Simulation summary

## pristine NiAl (110) facet, surface Ni atom (bonded to 6 Al and 4 Ni, and to O of the adsorbate; 0.2 Å below the adsorbate-free surface's top heavy atom) beside reacted CO2 (split into O (on Al and Ni) and CO (on Ni)), adsorbate coverage of 1.08 per nm²
PBEsol ΔSCF on r²SCAN+rVV10 geometries results
remark: its lab check passed, but had no case like this; other products may be lower
Ni 2p3/2 BE (vs. E_F, one-point calibration to experiment): 852.48 eV
ΔE_B(Ni 2p3/2) relative to the substrate line: -0.39 eV

## pristine NiSi(010) in the Pnma setting with b as the smallest lattice parameter, surface Ni atom (bonded to 4 Si, and to C and Zn of the adsorbate; 0.2 Å above the adsorbate-free surface's top heavy atom) beside reacted ZnEt2 (split into C2H5Zn (on Ni and Si) and C2H5 (on Si)), adsorbate coverage of 0.44 per nm²
PBEsol ΔSCF on r²SCAN+rVV10 geometries results
remark: its lab check passed, but had no case like this; the thin slab distorts; the surface is metastable, as it has a lower form; its calibration, in a metal, may not carry over; other products may be lower
Ni 2p3/2 BE (vs. E_F, one-point calibration to experiment): 852.91 eV